First-principles data

r2SCAN gives H interstitial in an Ru(0001)/amorphous HfO2/Ru(0001) stack (z = 4.2 Å from the electrode's outer plane, interface 1, within a-HfO2, 10.5×10¹³ cm⁻²) (remark: one site in one model; only its sign was checked against measurements) a change in the barrier to electrons at the gate electrode (positive when the effective work function goes up) of -0.32 eV.
binary-encounter-Bethe (BEB) theory on G0W0 levels//ωB97X-D3(BJ) gives gaseous Si(vinyl)F3 (name: trifluoro(vinyl)silane) (remark: not checked against measurements) an electron energy E_max at peak ionization cross section of 95 eV.
PW6B95-D3(BJ)//ωB97X-D3(BJ) gives gaseous Rh(CH3O)F5 (remark: spin-contaminated; a ground state's spin is unsure) an energy of the quartet relative to the doublet of -3.1 kJ/mol.
RPBE on rescaled r2SCAN geometries predicts that a free-standing 1.26 nm thick (001) film of IrSi (Pnma) (16 atomic layers, both faces Si-terminated and cut 0.89 Å above the next Ir layer, 300 K, current along [010]) (remark: not checked against measurements) has a ballistic conductance per unit width of 10.9 G₀/nm, a ballistic conductance per unit area of 0.666 ×10¹⁵ S/m², a Sharvin conductance per unit area relative to the bulk value of 0.986 and a conductivity ratio σ/σ_bulk assuming equal, constant relaxation times of 0.809.
transition-state theory on HSE06-D3(BJ)//r2SCAN+rVV10 gives the reaction O-La(C5H5)2* + H2O → O-La(C5H5)(OH)* + CpH (co-reactant's ligand exchange; following O-H* + LaCp3 → O-La(C5H5)2* + CpH; the grafted La is bonded to two O and two OH of the surface) on α-cristobalite SiO2(101) with 4.9 single silanols per nm² (1.63 nm² cell) (remark: r2SCAN+rVV10 missed its lab check on barriers; a lower path may exist) a log10 k for the surface reaction of the adsorbed reactant (k in s⁻¹, 300 °C) of 5.3 and a log10 k for the surface reaction of the adsorbed reactant (k in s⁻¹, 400 °C) of 6.6.
ωB97X-D3(BJ) gives the reactant complex of the gas-phase oxidative addition Ni(CO)3 + N2H4 → Ni(NH2)2(CO)3 (singlet) a ΔS with respect to the free reactants at 298 K and 1 bar of -144.5 J/(mol K) and a total Hirshfeld charge of the reactant 1 fragment of -0.21 e.
harmonic transition-state theory on RPBE//rev-vdW-DF2 gives the reaction Rh(acac)(CO)2* → Rh(CO)2* + acac* on Rh(211) precovered with 7.3 CO per nm² (1.78 nm² cell, acac: acetylacetonate) (remark: may be too fast, as any rise to the separated fragments isn't counted) a log10 of the reactive sticking coefficient at 300 °C, neglecting site blocking by the layer of -22.3.
r2SCAN+rVV10 predicts that Ru(EtCp)2 adsorbed on chlorinated rutile TiO2(110), with 2.6 terminal Cl and 2.6 bridging Cl per nm² (coverage 0.87 per nm², intact) (remark: not checked against measurements; the gap nearly closes, so it's sensitive to the cell and method; depends on the slab's thickness) has an electronic adsorption energy ΔE_ads, exothermic negative of -1.14 eV.